First-principles data

Mo5Ag2 [I4/mmm], neutral Ag vacancy, 35-atom cell | r2SCAN meta-GGA | electronic density of states near the Fermi level (within about 0.4 eV) 0.685 states/eV per atom
AgAlSiTe3Se [P1] | DFT (PBEsol) | bulk modulus B 34 GPa
SnSi3 [P3m1], neutral vacancy on the tin sublattice (VSn) (site 2 of 3), 36-atom simulation cell, Si-rich chemical potentials | r2SCAN+rVV10 | formation enthalpy 3.30 eV
TiTa4 [R-3m], niobium incorporated on the titanium sublattice (NbTi), 1 of 7 replaced | HSE06 hybrid DFT | electronic density of states near the Fermi level (within about 0.4 eV) 1.138 states/eV per atom
Y5AsSb4 [I4/mmm], (100) surface, 8.6 Å film | r2SCAN meta-GGA | work function Φ 3.90 eV
CoCuSn2 [P-3m1] | r2SCAN meta-GGA | mean atomic volume 17.6 Å3/atom
Ba2Ir4CuSb3 [P-4m2] | r2SCAN meta-GGA | a-axis lattice constant 4.461 Å | c 11.04 Å | density ρ 11.13 g/cc | average nearest-neighbor distance ⟨d_NN⟩ 2.795 Å | average distance from Ba to its 16 nearest neighbors 3.488 Å
Y3LaO6 [R-3] | DFT (PBEsol) | calculated bandgap energy 3.56 eV